First-principles data

Calculations on CrWPt₁₀ in I4/mmm with HISS (remark: doubtful: it includes the strain energy of another functional's geometry) yield a mixing energy relative to CrPt₅ and WPt₅ in the P4/mmm structure of 9.065 meV atom⁻¹.